Computed values

At the DFT-r2SCAN level, YLaSr2 in #99 shows a formation energy of 0.10 eV per atom.
According to DFT-r2SCAN, NpPaBa2O6 in #225 has a states at Fermi level with spin-orbit coupling of 0.70 per eV per atom.
At the DFT-r2SCAN level, InBO2 in #76 shows a formation energy of -1.94 eV per atom.
At the r2SCAN+rVV10 level, HfCuCsTeSe2 in #11 shows a volume of 28.2 Å³ per atom.
According to DFT-r2SCAN, Ca4SiN4 in #2 has a formation energy of -1.24 eV per atom.
At the DFT-r2SCAN level, Zn3Y7 in #38 shows a mean Bader basin volume (Y) of 24.0 Å³ and a mean Bader basin volume (Zn) of 32.3 Å³.
According to DFT-r2SCAN, GaNi4Ta in #12 has a formation energy of -0.28 eV per atom.
At the DFT-r2SCAN level, Ni2YSrGe4 in #38 shows a mean Bader charge (Sr) of 1.34 e, a mean Bader charge (Y) of 1.72 e, a mean Bader charge (Ni) of -0.51 e and a mean Bader charge (Ge) of -0.51 e.
According to r2SCAN+rVV10 shifted to the HSE06 gap, GdBr2Cl in #12 has an onset of direct absorption at 1 per μm of 5.17 eV, a computed onset above band gap of 0.16 eV, an onset of direct absorption at 10 per μm of 5.84 eV, a direct absorption at 589 nm of 0.00 per μm and an efficiency of an ideal solar cell 0.5 μm thick by direct absorption of 0.0 %.
According to DFT-r2SCAN, Pd3Ag in Pmm2 has an interband ε2 (3 eV) of 10 and an interband ε2 (5 eV) of 5.1.
According to r2SCAN+rVV10, PtY4Te2S in #10 has a formation energy of -1.69 eV per atom.
At the r2SCAN+rVV10 level, Ho2PrNa3Se6 in #12 shows an electron effective mass of 0.50 electron masses.